Calculated properties

r²SCAN predicts that Au2Pd6Zr (P4_2/mnm, tetragonal) has a formation energy of -0.5 eV/atom.
r²SCAN gives Li2GeSiS4 (Pmn2_1, orthorhombic) a formation energy of -0.9 eV/atom.
r²SCAN gives Pd2Zr4O (Fd-3m, cubic) a formation energy of -1.2 eV/atom.
r²SCAN gives Rh2AuGa (P4/mmm) a formation energy of -0.3 eV/atom.
r²SCAN gives Cm2Ge2O7 (P1, triclinic) a formation energy of -2.7 eV/atom.
r²SCAN gives CuRb2AsO4 (P2_1/m, monoclinic) a formation energy of -1.6 eV/atom.
r²SCAN gives SnPt4Ca2Sb3 (P-4m2, tetragonal) a formation energy of -0.8 eV/atom.
r²SCAN predicts that Bi2In8Au (C2/m, monoclinic) has a formation energy of 0.0 eV/atom.